Simulation summary

We ran DFT-PBE on HgMn2SSe2 [Imm2] and found that its formation energy is -0.33 eV atom⁻¹.
We ran DFT-PBE on Fe3Co3Zn2C2 [P4mm] (remark: doubtful: it includes the strain energy of another functional's geometry) and found that its formation energy is 0.00 eV atom⁻¹.
We ran rev-vdW-DF2 on PbSn2O3 [P4/nmm] and found that its formation energy is -1.37 eV atom⁻¹.
We ran DFT (LDA) on rhombohedral boron nitride and found that its formation energy is -1.76 eV atom⁻¹. Experimentally, BN (R3m) has a formation enthalpy of -247.6 kJ/mol (r-BN (rhombohedral), 298 K, derived from measured w-BN to r-BN transformation enthalpy, transformation enthalpy calorimetry).
When Zr5CN4 [R-3m] is calculated with DFT-PBEsol, the formation energy is -1.78 eV atom⁻¹.
We ran TPSS on rutile titanium dioxide and found that its formation energy is -3.05 eV atom⁻¹. As measured, it has a formation enthalpy of -3.15 eV/atom (rutile, 298 K).
When PtNi3Ge4 [Pm] is calculated with DFT-PBE, the formation energy is -0.35 eV atom⁻¹.
We ran DFT-PBE on CdHgW2O8 [P2] (remark: doubtful: it includes the strain energy of another functional's geometry) and found that its formation energy is -1.68 eV atom⁻¹.